Calculated properties

* NPt48Re12Rh6 [C2/m, No. 12], spin-unpolarized: DFT-r2SCAN formation energy per atom -0.07 eV atom⁻¹
* B6V5 [Cmmm, No. 65]: DFT-PBEsol formation energy per atom -0.89 eV atom⁻¹
* ilmenite-type CdO3Sn: DFT-r2SCAN formation energy per atom -1.64 eV atom⁻¹
* CuNiSc [Imma, No. 74]: DFT-r2SCAN formation energy per atom -0.35 eV atom⁻¹